InGaZnO4 (amorphous, quench rate = 270 K/ps), Ga atom (bonded to 4 O and 1 H; to 4 O without the defect; 1.57 Å from the defect) at an O vacancy holding one H (charge -1; as H on metal; the missing O was bonded to 2 In and 1 Ga; nearest metals Ga at 1.6 Å, In at 2.1 Å, In at 2.7 Å, Ga at 3.5 Å and Ga at 3.6 Å) by DFT-r2SCAN (remark: not checked against measurements; a learned potential made the glass; it may ionize in a larger cell; metals trap two of the electrons, and in HSE06 such forms are almost never as stable as charge +1; without the cell's charged background, about 0.2 eV higher per unit of positive charge; with the core hole its sign may differ) -> Ga 1s XPS binding energy shift (initial-state approximation) referenced to the mean of all Ga sites in the defect-free film 0.33 eV, Ga 1s binding energy shift in the initial-state approximation, relative to the same atom without the defect 0.02 eV